GGA-PBEsol gives Ti₃Cu₄ [I4/mmm] (-0.5% strain applied along the [001] axis) a lowest zone-center optical phonon frequency (negative if imaginary) of 116.2 cm⁻¹. optB88-vdW predicts that HfAg₅ [P4/mmm] has a lowest zone-center optical phonon frequency (negative if imaginary) of 44.24 cm⁻¹. GGA-PBEsol gives Li2AgBiCl6 [R3] a lowest zone-center optical phonon frequency (negative if imaginary) of 46.59 cm⁻¹, an ε_∞ (isotropic average) of 4.204, a long-wavelength refractive index n_∞ averaged over polarisation directions of 2.050 and a birefringence (n_e − n_o) of -0.019. MACE-MPA-0 (machine-learned potential) gives AuCu₅Al₂ [I4/mmm] a lowest zone-center optical phonon frequency (negative if imaginary) of 72.61 cm⁻¹.